First-principles data

Calculations on Rb2PoAt6 (I4/m) with r²SCAN+rVV10 yield a mean Bader basin volume (Rb) of 32.2 Å³, a mean Bader basin volume (Po) of 26.8 Å³ and a mean Bader basin volume (At) of 54.8 Å³.

Calculations on C14H8Cl2CuO4 (P21/c) with r²SCAN+rVV10 yield a hole mass (along b) of 2.9 m_e and a hole mass (at 15° from [10−1]) of 11 m_e.

Calculations on Cs₄MoF₇ (#12) with r²SCAN+U yield an electron mass (along b) of 0.36 m_e.

With DFT-r2SCAN, we obtain for Ta₄AuGaC₂ (#187) a mean Bader charge (Ta) of 1.47 e, a mean Bader charge (Au) of -1.12 e, a mean Bader charge (Ga) of -0.69 e and a mean Bader charge (C) of -2.04 e.

Calculations on HfTaNb₂ (#123) with DFT-r2SCAN yield a width of hyperbolic range of 0.00 eV and a mean interband ε2 from 800 to 2500 nm of 33.

Calculations on Ba₂CeAg₅S₆ (#12) with DFT-r2SCAN yield an electrons per atom (filled shells, Ag 4d) of 9.8, a band centre from the valence band top (filled shells, Ag 4d) of -4.47 eV, an electrons per atom (filled shells, Ba 5p) of 6.0, a band centre from the valence band top (filled shells, Ba 5p) of -13.64 eV, an electrons per atom (filled shells, Ce 5d) of 1.8 and an electrons per atom (filled shells, Ce 4f) of 1.3.

Calculations on La₃RuSi₃ (#12) with DFT-r2SCAN yield an electrons per atom (filled shells, Si 3p) of 2.7 and a band centre from the Fermi level (filled shells, Si 3p) of -2.59 eV.

Calculations on AgMn₃(CO₃)₄ (#155) with DFT-HSE06 yield a theoretical band gap of 0.00 eV.

With r²SCAN shifted to the HSE06 gap, we obtain for Er₅O₄(SeO₃)₂Cl₃ (#12) a refractive index at long wavelengths of 1.90, an electronic permittivity of 3.60, a refractive index at 589 nm of 1.93, a birefringence at long wavelengths of 0.099, a birefringence at 589 nm of 0.106 and a Abbe number of 43.

With DFT-r2SCAN, we obtain for Fe₂Rh₅Ir (#139) a states at Fermi level with spin-orbit coupling of 0.91 per eV per atom and a cohesive energy with spin-orbit coupling of 5.34 eV/atom.

Calculations on La₂ZnMoO₆ (#2) with r²SCAN+U yield a theoretical band gap of 1.63 eV.

Calculations on Hf6FeP2 (P-62m) with DFT-r2SCAN yield a largest spin moment within a sphere of 1.33 μB.

With DFT-r2SCAN, we obtain for Y₄GeSiS₂ (#119) a mean Bader charge (Y) of 1.77 e, a mean Bader charge (Ge) of -1.98 e, a mean Bader charge (Si) of -2.01 e and a mean Bader charge (S) of -1.54 e.

With r²SCAN+U, we obtain for Li2PbNpCl8 (P-1) a nearest neighbours (Li–Cl) of 2.34 Å, a nearest neighbours (Np–Cl) of 2.58 Å and a nearest neighbours (Pb–Cl) of 2.83 Å.

Calculations on CuAgAu₂ (#123) with DFT-r2SCAN yield a colour CIELAB (L*) of 86, a colour CIELAB (a*) of 3, a colour CIELAB (b*) of 24 and a colour CIELAB (C*) of 24.

Calculations on BaCa₂MgPd (#123) with DFT-r2SCAN yield an interband ε2 (0.5 eV) of 32, an interband ε2 (0.75 eV) of 28, an interband ε2 (1 eV) of 23, an interband ε2 (1.25 eV) of 20, an interband ε2 (1.5 eV) of 18 and an interband ε2 (2 eV) of 9.1.

With r²SCAN+U+rVV10, we obtain for TlFe₂Br₆Cl₂ (#147) a hole mass (in the ab plane) of 14 m_e and a hole mass (along c) of 11 m_e.

Calculations on TiRhP (Pnma) with DFT-r2SCAN yield a formation energy of -1.25 eV per atom.

Calculations on Th₂CmO₆ (#164) with DFT-r2SCAN yield a spin polarisation of current of 100 %.

With r²SCAN+U+rVV10, we obtain for MnRe2O8 (C2/m) a mean Bader charge (Mn) of 1.69 e, a mean Bader charge (Re) of 2.96 e and a mean Bader charge (O) of -0.95 e.

Calculations on NaTlReCl₆ (#163) with r²SCAN+rVV10 shifted to the HSE06 gap yield an onset of direct absorption at 1 per μm of 2.90 eV, a theoretical onset above band gap of 0.09 eV, an onset of direct absorption at 10 per μm of 3.07 eV, a direct absorption at 589 nm of 0.00 per μm and an efficiency of an ideal solar cell 0.5 μm thick by direct absorption of 4.8 %.

Calculations on ScIrGe (#189) with DFT-r2SCAN yield a reflectance (450 nm) of 43 %, a reflectance (550 nm) of 41 %, a reflectance (633 nm) of 50 % and a reflectance (650 nm) of 52 %.

Calculations on the 193Ir Mössbauer spectrum of Sr7Ir4O19 (P-1) with DFT-r2SCAN yield a mean isomer shift against Ir metal of 0.81 mm/s.

Calculations on AcGaWO₆ (#149) with DFT-r2SCAN yield a mean Bader charge (Ga) of 2.03 e, a mean Bader charge (Ac) of 2.44 e, a mean Bader charge (W) of 3.16 e and a mean Bader charge (O) of -1.27 e.